DFT results

Nb<sub>Ti</sub> in tetragonal TiCoPtAl (space group I-4m2, No. 119) (1 in every 8 substituted) was studied in PET-OMat-S (machine-learned potential), where its energy of substitution equals 1.1 eV.